Calculated properties

Compound  Space group  Case  Theory  Remark  Result  measured
Pt3S2Se6V  -  sheet  r2SCAN  -  lattice constant a 3.614 Å; b lattice parameter 12.25 Å; height difference Δz between the highest and lowest atoms 3.161 Å  -
Hf7C2N5  I4/mmm  Mo substituting for Hf (site 3 of 4), 14.3% Mo  PBEsol  -  DOS within ~0.4 eV of E_F 0.328 states/eV per atom  -
N2NbTa  #189  (10-10) surface plane, 10.3 Å film  PET-OMat-S (machine-learned potential)  -  surface energy 2.68 J/m^2  -
C9LaW8  #9  middle pair  HSE06  doubtful: it includes the strain energy of another functional's geometry  E(pair) − E(isolated defects) -1.201 eV  -
Hg4Se6Si  #9  neutral Si vacancy, 44-atom cell  HSE06  -  calculated maximum bandgap in the neighbourhood of the Fermi energy 0.829 eV; calculated E_gap (HOMO-LUMO) 0.829 eV  -
CNNbTa  #156  Pb on the Ta site (next to 6 C), 1 in 12  PET-OMAD-S (machine-learned potential)  -  substitutional energy 8.41 eV  -
antiperovskite GeOSr3  #62  (0 0 1) surface plane, 3.5 Å film  MACE-MPA-0 (machine-learned potential)  -  surface energy 0.63 J/m^2  -
RuTa3  #223  Zr on the Ta site, 1 in 24  MACE-MPA-0 (machine-learned potential)  -  substitutional energy 0.39 eV  -
Hf3O4TiZr4  #156  -  PBEsol  -  DOS within ~0.4 eV of E_F 0.373 states/eV per atom; Hill-averaged shear modulus G_H 97.66 GPa; isotropic Young's modulus in the Voigt–Reuss–Hill (VRH) scheme 248.2 GPa; second-order elastic constant C11 317.0 GPa; second-order elastic constant C12 95.57 GPa; second-order elastic constant C13 122.4 GPa  -
CGe2La2Mn2  #12  neutral Mn-on-Ge antisite defect, 28-atom cell  PBEsol  doubtful  DOS within ~0.4 eV of E_F 0.799 states/eV per atom; electron spin polarization in an energy window around E_F -0.34 %; total spin magnetic moment of the cell 0.714 μB; largest local magnetic moment (spin contribution) 1.471 μB  -
Mg5La2Y  I4/mmm  (110) surface, 7.7 Å film  r2SCAN  -  E_vac − E_F 3.33 eV  -
CaClFeO2  #12  Ag on the Ca site, 1 in 6  PBEsol  not the ground state; doubtful: the moment doesn't fit the electron count, so bands are partly filled on this k-mesh  DOS within ~0.4 eV of E_F 0.463 states/eV per atom; electron spin polarization in an energy window around E_F -40.24 %; total spin magnetic moment of the cell 21.85 μB; largest local magnetic moment (spin contribution) 2.918 μB  -
NbO5Ta  #11  (0 1 0) surface plane, 3.8 Å film  SevenNet-l3i5 (machine-learned potential)  -  surface energy 0.54 J/m^2  -
Mo2C  P-31m  Re substituting for Mo, 1 in 18  r2SCAN+rVV10  -  substitutional energy 0.53 eV  -
USb  Pm-3m  -  rVV10  -  DOS within ~0.2 eV of E_F 1.437 states/eV per atom; avg. Fermi velocity v_F 1.323 10⁵ m/s; electron spin polarization in an energy window around E_F 82.98 %; largest local magnetic moment (spin contribution) 2.542 μB  USb (Fm-3m): ordered moment = 2.73 μB (for U)
Br2O2Pb4S  #12  sheet, 1 layer  vdW-DF-cx  -  direction-averaged hole mass m_h (harmonic mean) 0.584 mₑ  -
Ta3Ti2Ru7  P-3m1  -  PET-OMat-S (machine-learned potential)  doubtful: the cell and its end members may not have kept one structure  mixing energy relative to Ti5Ru7 and Ta5Ru7 in the P-3m1 structure 15.73 meV per atom  -
F6MgZn2  #162  (10-10) surface plane, 4.4 Å film  r2SCAN+D4  -  surface energy 0.96 J/m^2  -
Cl4IRb5  #12  (1 0 0) surface plane, 13.6 Å film  HSE06  -  ionization potential 5.00 eV  -
AuBa2Sb  #123  neutral Au vacancy, 32-atom cell  PBEsol  -  DOS within ~0.4 eV of E_F 0.398 states/eV per atom  -
Hf4SSe6Te  #8  sheet, 1 layer  r2SCAN+D3(BJ)  -  cleavage energy E_cl 0.32 J/m^2  -
Ca2SrTe3  #164  Se on the Te site (next to 3 Ca and 3 Sr), 1 in 12  PBEsol  -  substitutional energy -0.58 eV  -
Ti3Se5Te  P31m  -  rev-vdW-DF2  -  DOS within ~0.4 eV of E_F 0.430 states/eV per atom  -
BaCu2Si  #194  -  MACE-MPA-0 (machine-learned potential)  -  formation enthalpy -0.27 eV per atom  -